Simulation summary

Task: estimate the PET-OMat-S (machine-learned potential) result for tetragonal Rb2InBr4Cl (I4mm, tetragonal) (remark: without LO-TO splitting).
Answer: highest-frequency Γ mode without LO–TO splitting 297 cm^-1